Computed values

- hexagonal PdB3 [P-6m2, #187]: WC average DOS within approximately ±0.2 eV of the Fermi level 0.313 states/eV per atom, Fermi-surface average of vF 5.456 10⁵ m/s
- tetragonal TaVPt2Al2 [P-4m2, #115]: DFT (LDA) VRH shear modulus G 75.57 GPa, VRH Young's modulus 199.6 GPa, elastic stiffness coefficient c11 298.3 GPa, elastic stiffness coefficient c12 110.9 GPa, elastic stiffness coefficient c13 146.7 GPa, elastic stiffness coefficient c33 263.8 GPa
- monoclinic tungsten trioxide [P2_1/c, #14]: r2SCAN0+SOC (remark: doubtful: this method may have relaxed the cell to another structure than the given one) theoretical lowest direct band-gap energy E_dir 3.894 eV [measured: smallest direct gap 3.5 eV (direct optical gap, photoelectrochemical)]
- tetragonal HZO (HfZrO4) [P-4m2, #115], [001]–[110] shear strain: +4.5%: SCAN0 theoretical E_gap 7.12 eV
- orthorhombic CsPSSe2 [Immm, #71], uniaxial strain ∥ [100]: -0.8%: DFT-HSE06 min. optical phonon freq. at Γ (imag. as negative) 28.96 cm^-1
- rhombohedral B3Al2P4As [R3m, #160]: DFT-PBEsol volume per atom 15.1 A^3/atom
- tetragonal Ag2Cu [P4/nmm, #129]: DFT-r2SCAN volume per atom 15.3 A^3/atom
- orthorhombic Nb4Mo3Pt [Pmmm, #47], biaxial ε∥ = +3%, (001) plane: GAM average DOS within approximately ±0.2 eV of the Fermi level 0.766 states/eV per atom, total energy per atom referenced to zero strain 30.31 meV per atom, ⟨σ∥⟩ (tension positive) 9.648 GPa
- hexagonal BaPt3B2 [P6/mmm, #191]: DFT (LDA) average DOS within approximately ±0.2 eV of the Fermi level 0.462 states/eV per atom
- tetragonal CrWSb4 [I422, #97]: OFR2 net spin moment 0.43 μ_B/atom
- monoclinic Cu2HgSnSTe3 [Cm, #8], under 4.5 GPa pressure: DFT-PBEsol (remark: without LO-TO splitting) highest-frequency Γ mode without LO–TO splitting 327 cm^-1
- VInO2 [R-3m]: PBEsol+DMFT long-time d-shell moment in the paramagnet (maximum over sites) 1.903 μB, largest unscreened (instantaneous) d-shell local moment 2.136 μB